First-principles data

| Formula | Space group | Functional | Magnetic moment [μB/atom] |
|---|---|---|---|
| Mn8Co | I4/mmm | r²SCAN | 0.0 |